GFN1-xTB (tight binding) predicts that Mo4SSe6Te (Pm) (remark: doubtful: it relaxed to a cell whose proportions differ from the given one's by over 8%) has a V/N of 19.8 A^3/atom.
GGA-PBE predicts that Rb2SrSnBr6 (P21/c) has a ⟨d⟩ from the Sn site to its 6 NNs of 3.006 Å.